Rh2MoW [Cmmm] by HSE06 hybrid DFT => density of states within about 0.2 eV of the Fermi level 0.434 states/eV per atom